Simulation summary

| Crystal | Space group | Case | Functional | Remark | Result |
|---|---|---|---|---|---|
| Sb3GaSe4Te2 | - | sheet, +1% biaxial strain in its plane | GGA-PBE | - | energy relative to the unstrained cell 0.773 meV/atom; mean in-plane stress, positive in tension 0.419 N/m |
| tetragonal PbTiO3 | P4mm | +0.8% biaxial strain in the (001) plane | MACE-MPA-0+D3(BJ) (machine-learned potential) | - | energy relative to the unstrained cell 0.632 meV/atom; mean in-plane stress, positive in tension 1.055 GPa |
| YScIn2N4 | P2/m | -0.5% uniaxial strain along [100] | MACE-MPA-0 (machine-learned potential) | - | energy relative to the unstrained cell 0.179 meV/atom; uniaxial stress, positive in tension -0.893 GPa |
| ordered AlP0.5Sb0.5 | P3m1, #156 | under uniaxial strain of -1.5% in the [11-20] direction | PBEsol+D3 | - | energy relative to the unstrained cell 1.793 meV/atom; uniaxial stress, positive in tension -1.470 GPa |
| 4H-SiC | P63mc | -0.8% uniaxial strain along [0001] | Tersoff (force field) | - | energy relative to the unstrained cell 1.107 meV/atom; uniaxial stress, positive in tension -4.297 GPa |
| Ge3Si | P-6m2 | -2% uniaxial strain along [0001] | PET-OMAD-S (machine-learned potential) | - | energy relative to the unstrained cell 3.598 meV/atom; uniaxial stress, positive in tension -2.681 GPa |
| VS2 | - | sheet, -1.5% uniaxial strain in its plane, at right angles to a shortest lattice vector | PET-OMat-S (machine-learned potential) | - | energy relative to the unstrained cell 1.748 meV/atom; uniaxial stress, positive in tension -1.359 N/m |
| ordered In0.6Ga0.4As | Cm, #8 | under biaxial strain of -2% in the (100) plane | GGA-PBE | - | energy relative to the unstrained cell 8.022 meV/atom; mean in-plane stress, positive in tension -2.268 GPa |
| Li4BaN2 | I41/amd, #141 | under biaxial strain of +1% in the (110) plane | PBE+D3(BJ) | - | energy relative to the unstrained cell 0.865 meV/atom; mean in-plane stress, positive in tension 0.880 GPa |
| HgZnS2 | R3m | -0.8% biaxial strain in the (11-20) plane | Stillinger-Weber (force field) | - | energy relative to the unstrained cell 1.214 meV/atom; mean in-plane stress, positive in tension -1.097 GPa |
| TiTaNbN3 | Pmm2 | -1% uniaxial strain along [001] | PET-MAD-S 1.6 (machine-learned potential) | - | energy relative to the unstrained cell 1.727 meV/atom; uniaxial stress, positive in tension -5.282 GPa |
| Ag2Sn3 | P-3m1, #164 | under uniaxial strain of -1% in the [11-20] direction | PET-OMat-S (machine-learned potential) | doubtful: it relaxed to a cell whose proportions differ from the given one's by over 8% | energy relative to the unstrained cell 0.019 meV/atom; uniaxial stress, positive in tension -0.044 GPa |
| CuO | P42/mmc | +1.5% shear strain between [110] and [001] | MACE-MPA-0 (machine-learned potential) | - | energy relative to the unstrained cell 0.122 meV/atom; shear stress 0.233 GPa |
| ordered Mg0.5Cd0.25Zn0.25O | P3m1, #156 | under biaxial strain of +3.6% in the (11-20) plane | LDA | - | energy relative to the unstrained cell 17.02 meV/atom; mean in-plane stress, positive in tension 6.366 GPa |
| RuCoPtSi6 | Imm2 | +0.5% biaxial strain in the (100) plane | CHGNet 0.3.0 (machine-learned potential) | doubtful: it relaxed to a cell whose proportions differ from the given one's by over 8% | energy relative to the unstrained cell 0.515 meV/atom; mean in-plane stress, positive in tension 1.134 GPa |
| LiAu2 | P-3m1, #164 | under biaxial strain of +1.2% in the (0001) plane | GGA-PBEsol | doubtful | energy relative to the unstrained cell 4.420 meV/atom |
| ordered Si0.5Ge0.5 | Imm2, #44 | under biaxial strain of -1% in the (001) plane | GFN1-xTB (tight binding) | - | energy relative to the unstrained cell 1.856 meV/atom; mean in-plane stress, positive in tension -1.230 GPa |
| ordered W0.75Mo0.25Se2 | P-6m2, #187 | under uniaxial strain of +1.5% in the [1-100] direction | GFN1-xTB (tight binding) | - | energy relative to the unstrained cell 2.087 meV/atom; uniaxial stress, positive in tension 2.300 GPa |
| α-Zn3P2 | P42/nmc | +1.6% biaxial strain in the (001) plane | PET-OMAD-S (machine-learned potential) | - | energy relative to the unstrained cell 2.879 meV/atom; mean in-plane stress, positive in tension 1.600 GPa |
| WGeSiO6 | P2, #3 | +1.6% equibiaxial strain in (010), other strain components zero | rev-vdW-DF2 | - | energy relative to the unstrained cell 2.202 meV/atom; mean in-plane stress, positive in tension 1.557 GPa |
| Ga2AlP3 | Cc, #9 | under uniaxial strain of +2.25% in the [001] direction, other dimensions fixed | GFN1-xTB (tight binding) | - | energy relative to the unstrained cell 4.298 meV/atom; uniaxial stress, positive in tension 2.727 GPa |
| ordered Mg0.5Zn0.5O | Cm, #8 | under biaxial strain of -1.5% in the (001) plane | LDA | - | energy relative to the unstrained cell 2.984 meV/atom; mean in-plane stress, positive in tension -2.791 GPa |
| LuYNi2In | Amm2, #38 | under biaxial strain of +1% in the (100) plane | MACE-MPA-0 (machine-learned potential) | - | energy relative to the unstrained cell 1.399 meV/atom; mean in-plane stress, positive in tension 1.106 GPa |
| ordered Mg0.75Zn0.25S0.75Se0.25 | Pmm2, #25 | under biaxial strain of -3% in the (001) plane | GGA-PBEsol | - | energy relative to the unstrained cell 7.683 meV/atom; mean in-plane stress, positive in tension -1.851 GPa |